- HfTiO4 in I-4m2, +2.4% biaxial strain in the (001) plane, other dimensions held: r2SCAN computed bandgap 2.53 eV [expt.: HfTiO4 (orthorhombic, Pbcn): optical gap = 3.42 eV (film, annealed, indirect allowed transition, XPS Hf:Ti 0.38:0.62, optical absorption)]
- Sb2PCl in P3m1: rev-vdW-DF2 ΔE_f -0.14 eV atom⁻¹
- vanadium titanium silicide (VTiSi2) in Cmmm: r2SCAN volume per atom 13.6 Å³ per atom
- yttrium aluminum oxide (YAlO3) in R32: PBEsol density 4.811 g/cc, average nearest-neighbor distance 1.993 Å, unit-cell edge length a 5.255 Å, c lattice constant 28.38 Å, ⟨d_NN⟩ (Y site, 6-fold coordination) 2.245 Å [expt.: YAlO3 (GdFeO3 type, Pnma): density = 5.36 g/cm³]